Simulation summary

Within PET-MAD-S 1.6 (machine-learned potential), Al3Pt2SrBa in Cm, no. 8 is found to have a V/N of 23 Å3/atom.

The (0 0 1) surface of Rh4YGe2 in P42/mnm, no. 136 (thickness t = 3.8 Å) was studied in GGA-PBEsol, where its DOS within ~0.2 eV of EF equals 0.726 states/eV per atom.

The (1 0 0) surface of Ru2MgGe2 in I4/mmm, no. 139 (thickness t = 6.3 Å) was studied in r2SCAN+SOC, where its work function φ equals 4.5 eV.

A neutral Ta-on-Mo antisite in TaNbMoP3 in Amm2 (30-atom cell, from the pure elements) was studied in GGA-PBEsol, where its E_f equals -0.5 eV.